First-principles data

RPBE//r²SCAN+rVV10 gives the etch reaction Fe(s) + 2 CH3COOH(g) → Fe(CH3COO)2(g) + H2(g) of Fe (bulk) (Im-3m) (remark: only r2SCAN+rVV10 has a lab check's verdict; its electronic state is in doubt) an energy change of the overall reaction per etched atom of 1.18 eV.

r²SCAN + one-dimensional multiphonon theory with HSE06 coupling gives Cd on Ti's site in tetragonal SrTiO3 (I4/mcm) (net spin 1 μB at charge +1 and 0 μB at charge 0, in a metastable form at charge 0) (remark: one charge would lose its carrier to a band; depends on the cell's size; may include a distortion of the host itself; other routes probably dominate; such values missed their lab check badly, and real capture can be far faster) an electron-capture cross section of the +1 charge state at 300 K, direct multiphonon process of 1.9e-19 cm².

PBEsol on HSE06 geometries predicts that Co on Si's site in zinc-blende SiGe (F-43m) (an ordered alloy, charge 0, spin 1/2, about C3v symmetry, nucleus: Co with 4 Ge at 2.35 to 2.40 Å, part of the defect and with the most spin) (remark: another electronic state than HSE06's; may be spin-contaminated) has a N↑ − N↓ in the atom's Voronoi cell of 0.822 electrons.

LC-ωPBE-D3(BJ)/SMD//B3LYP-D4 predicts that the aqueous cleavage of the Ge-O bond of Ge(OH)3-OGe(OH)3 (a cluster model of GeO2) by OH⁻ (no further explicit waters, etchant at 1 mol/L, associative path) (remark: this method missed its lab check; the change with temperature is unreliable; with so few waters the barrier may be far off) has a log10 of the per-bond transition state theory rate in s⁻¹ at 80 °C in 1 M etchant of 7.9.

optB86b-vdW on r²SCAN geometries predicts that K impurity in nickel monoaluminide (Pm-3m) (rich limits from the elemental reference phases or the onset of spontaneous vacancy formation, neglecting secondary compound phases) (remark: the same calculation in r2SCAN missed its lab check; may not be converged with the cell's size; this route is in doubt) has an equilibrium activation energy Q for diffusion via Ni vacancies in the Ni-rich limit, measured from its lowest-energy site of 5.38 eV and an equilibrium activation energy for diffusion by the Ni vacancy mechanism, relative to its most stable site (Al-rich limit) of 2.31 eV.

rev-vdW-DF2 predicts that two parallel MoSi2N4 layers sliding from AbBcBbA BcCaCcB to AbBcBbA CaAbAaC registry (at 4 GPa vertical pressure, sites listed from the bottom up, capitals for anions) (remark: not checked against measurements) has a lattice constant (fixed at the monolayer value) of 2.903 Å, a change in the electrostatic potential offset (upper vacuum plateau minus lower) of -510.2 mV, a 2D switchable OOP polarization (half the absolute change in dipole moment per area) of 2.259 pC/m, a maximum interfacial shear stress between the sliding layers of 1026 MPa, a monolayer C11^2D of 538.8 N/m and a monolayer C12^2D of 154.8 N/m.

rev-vdW-DF2 predicts that SiH3SiH2SiH2 on Si-terminated Mo3Si(110) with 3.7 preadsorbed N(CH3)2 per nm² (surface cell area 1.35 nm²) (remark: this method missed its lab check on clean surfaces; the layer rearranges into a higher form than its reference, and a lower one may exist; an adsorbate has partly split; the search may have missed a lower arrangement of the layer) has a change in E_ads with respect to the pristine surface (positive = less strongly bound) of 0.44 eV.

r²SCAN+rVV10//rev-vdW-DF2 gives the surface reaction CHCHC(a) → CCHC(a) + H(a) on the Si termination of HfSi(210) (unit cell axes b < c < a) (remark: the same calculation in rev-vdW-DF2 missed its lab check) a reaction barrier measured from the adsorbed reactant of 1.32 eV.

r²SCAN+rVV10 predicts that Ruddlesden-Popper Sr5Ti4O13 with 1 Sr replaced by Pb per 2 formula units (P1 space group, no applied stress) (remark: not checked against measurements) has a Δr_max(O) from the ideal site of 0.18 Å.

DFT-HSE06 gives a Hf substitutional on Y complexed with the O self-interstitial (Hf_Y–O_i) in cubic yttrium oxide (Ia-3) (charge 0, spin 1/2, on the Y site with 6 O at a mean 2.28 Å, about C1 symmetry, nucleus: Y with 6 O at 2.25 to 2.30 Å, 4.15 Å from the atom with the most spin) (remark: this charge is never the stable one) a N↑ − N↓ in the atom's Voronoi cell of 0.004 electrons, a p-projected spin magnetization within the atom's PAW sphere of 0.006 electrons, a N_d↑ − N_d↓ in the atom's PAW sphere of 0.003 electrons and a f-orbital spin population in the atom's PAW sphere of 0.002 electrons.

DD-r²SCAN predicts that an Os substitutional on Ga (Os_Ga) in zincblende gallium arsenide (total magnetic moment 1 μB for q = 0 and 2 μB for q = -1) (remark: the spin is unsure; from an extrapolated curve; such barriers missed their lab check, and real ones can be far lower) has a classical hole trapping barrier from configuration-coordinate potential energy curves, defect charge -1 before capture of 2.05 eV.

DFT-r2SCAN gives an O atom (neighbours Ga at 1.92 Å (which has 4 O), Zn at 1.95 Å (3 O), Zn at 2.00 Å (4 O), Ga at 2.12 Å (5 O); 2.38 Å from the defect) at an O vacancy holding two H (charge 0; as two H on metals; the missing O was bonded to 2 Ga and 1 Zn; nearest metals Ga at 2.0 Å, Zn at 2.0 Å, Ga at 2.3 Å, Ga at 3.2 Å and Ga at 3.2 Å) in amorphous ternary oxide containing gallium and zinc in a mole ratio of 2 to 1 (remark: such values missed their lab check; a learned potential made the glass; the sign means little, as η is near 1) a ¹⁷O QCC (C_Q) of 2.42 MHz and a quadrupole asymmetry parameter η of 0.96.